Q: What does harmonic transition-state theory on optB88-vdW//rev-vdW-DF2 give for the reaction AlH(hfac)* → Al(hfac)* + H* on Ir(111) (hfac: hexafluoroacetylacetonate) (remark: the same calculation in rev-vdW-DF2 missed its lab check on barriers; no saddle was found on the path)?
A: The log10 kb (s⁻¹ per site, unit coverages) at 300 °C is 12.7.

Task: estimate the harmonic transition-state theory on r2SCAN+rVV10//rev-vdW-DF2 result for RuHF4* + H* -> RuF4* + H2* on Al/Ru-terminated RuAl (110) (remark: the same calculation in rev-vdW-DF2 missed its lab check on barriers; the energy of spin polarization is rev-vdW-DF2's; only an estimate, as no saddle converged; the slab's lower magnetic state isn't used).
Answer: log10 kb (s⁻¹ per site, unit coverages) at 300 °C 1.1

Q: What does harmonic transition-state theory on r2SCAN+rVV10//rev-vdW-DF2 give for the loss of one O atom from adsorbed O3 to the Ru(10-15) surface, leaving O2* and O*, at an oxygen precoverage of 8.9 atoms per nm² (1.35 nm² surface supercell) (remark: the same calculation in rev-vdW-DF2 missed its lab check on clean surfaces' barriers; the layer rearranges into a higher form than its reference, and a lower one may exist; the search may have missed a lower arrangement of the layer; the barrier may be far too high, as the top wasn't joined to the reactant; no saddle, as the path falls straight to the products)?
A: The log10 kb (s⁻¹ per site, unit coverages) at 300 °C is -13.8.

Q: What does harmonic transition-state theory on RPBE//rev-vdW-DF2 give for the surface reaction Si2H6_ad → SiH3SiH2_ad + H_ad on Si-terminated WSi2(112) (tetragonal phase) in the presence of 16.9 coadsorbed F per nm² (1.24 nm² surface supercell) (remark: the surface itself rearranges; the layer rearranges into a lower form than its reference; the layer has a lower arrangement that the search missed; counts from the reactant's rearranged layer; the top may be too high, as its layer is in a higher form than the reactant's; may include a further rebuilding of the surface)?
A: The log10 kb (s⁻¹ per site, unit coverages) at 300 °C is 4.6.

Task: estimate the harmonic transition-state theory on RPBE//rev-vdW-DF2 result for loss of Cl from SiH3Cl* giving SiH3* + Cl* on Si-terminated MnP-type RhSi(011), axes b < a < c, pre-dosed with 12.6 Si per nm² (1.58 nm² surface supercell) (remark: the surface itself rearranges; the search may have missed a lower arrangement of the layer).
Answer: log10 kb (s⁻¹ per site, unit coverages) at 300 °C -2.0